farringtonite-type Co3(PO4)2 [P21/c, monoclinic]
functional: r2SCAN+U
rms displacement along one axis at 0 K (Co): 0.043 Å
rms displacement along one axis at 0 K (P): 0.040 Å
rms displacement along one axis at 0 K (O): 0.058 Å

ZnAlSbTe [R3m, rhombohedral]
functional: r2SCAN+rVV10
rms displacement along one axis at 0 K (Zn): 0.050 Å
rms displacement along one axis at 0 K (Al): 0.054 Å
rms displacement along one axis at 0 K (Sb): 0.039 Å
rms displacement along one axis at 0 K (Te): 0.039 Å